Calculated properties

1. cubic CuBr(110) grown on monoclinic Cu₂GeSe₃(010): r2SCAN+rVV10 separation work 0.630 J/m², minimum distance across the interface d_min 2.30 Å, interface dipole Δ -0.0712 eV
2. tetragonal Sn(100) grown on cubic LaMg₂(110): r2SCAN+rVV10 separation work 2.12 J/m², minimum distance across the interface d_min 2.93 Å, contact potential difference 0.819 eV